formula & symmetry & system & functional & remark & result \\
\hline
tetragonal CaZrTiIr2 & I-4m2 & - & r²SCAN & - & Vzz(Ir) -28.0 ×10²¹ V/m²; quadrupole asymmetry parameter for iridium 0.22; Ir quadrupolar coupling constant CQ (absolute value) 552 MHz; position of the highest-frequency peak in the iridium NQR spectrum 278 MHz \\
monoclinic RbLaW2O8 & C2/m & point defect V(W), Wyckoff 4i, x = 0.3, y = 0, z = 0.07, growth conditions giving the defect its lowest formation energy & r2SCAN with HSE06 band edges & - & energy of formation for net charge +3 with the electron chemical potential at the VBM 2.60 eV; energy of formation for net charge +1 with the electron chemical potential at the VBM 3.91 eV; energy of formation for net charge -1 with the electron chemical potential at the VBM 8.11 eV; energy of formation for net charge -2 with the electron chemical potential at the VBM 11.24 eV; energy of formation for net charge -3 with the electron chemical potential at the VBM 14.19 eV; energy of formation for net charge -5 with the electron chemical potential at the VBM 22.68 eV \\
rhombohedral Sb4Se3 & R-3m & - & r2SCAN + spin-orbit coupling & The undoped crystal's own electrons and holes change the coefficient by 10 μV/K or more up to 10²⁰ per cm³ at 300 K, up to 10²⁰ at 600 K and up to 10²⁰ at 900 K, and the second set's often at heavier doping and lower temperature too. Those values, of which some even have their sign reversed, hang on the overlap, and on giving electrons and holes the same relaxation time. r2SCAN can close a real gap. HSE06 gives these bands no gap & undoped Seebeck coefficient α at 300 K (scattering rate ∝ DOS) -2 μV K⁻¹; undoped Seebeck coefficient α at 600 K (scattering rate ∝ DOS) -12 μV K⁻¹; undoped Seebeck coefficient α at 900 K (scattering rate ∝ DOS) -8 μV K⁻¹ \\
HgNbI6 & C2/m & - & r2SCAN+rVV10 & - & Vzz(Hg) 31.9 ×10²¹ V/m²; quadrupole asymmetry parameter for mercury 0.02; Hg quadrupolar coupling constant CQ (absolute value) 298 MHz; position of the highest-frequency peak in the mercury NQR spectrum 149 MHz \\
Co2Sn3 & P63/mmc & - & r2SCAN + spin-orbit coupling & - & MAE per unit volume -2.26 MJ/m³; MAE -0.66 meV per magnetic atom \\
tungstenite (WS2) & P63/mmc & Re(W)-Cl(S) complex & HSE & at or just beyond a band edge in HSE06 & ε(+2/+1) − Ev -0.07 eV \\
monoclinic Tl2InPu3O12 & C2 & - & r²SCAN & - & net magnetization 0.11 T \\
monoclinic Na2Mn2RhO6 & C2/m & - & HSE & - & largest sphere-integrated Mn moment magnitude 3.48 μB \\